## orthorhombic Be2GeO4 [Cmc2_1]
r2SCAN results
formation energy: -2.38 eV per atom

## CoNi2Ga2Ge [Ama2]
r2SCAN results
formation energy: -0.30 eV per atom

## Y2Ag7O2Br7Cl2 [I4/mmm]
r2SCAN results
formation energy: -1.31 eV per atom

## anti-ThCr2Si2-type La2BiO2
r²SCAN+rVV10 results
formation energy: -2.97 eV per atom

## rhombohedral MnFeAl4N6 [R3m]
r2SCAN results
formation energy: -1.15 eV per atom

## monoclinic GeNbOBr5 [Cm]
r2SCAN results
formation energy: -1.14 eV per atom

## orthorhombic Ag2MgSiS4 [Pmn2_1]
r2SCAN results
formation energy: -0.78 eV per atom

## Ca2Ta2O7 [Fd-3m]
HSE06 results
formation energy: -3.14 eV per atom

## Sr3LaAgMn2O9 [P3]
r²SCAN+U results
formation energy: -2.60 eV per atom

## SrYHf2N4 [Imma]
r2SCAN results
formation energy: -1.76 eV per atom

## cubic FeCo3 [Pm-3m]
r2SCAN results
formation energy: -0.01 eV per atom

## ZnPt3O4 [P-43n]
r2SCAN results
formation energy: -0.64 eV per atom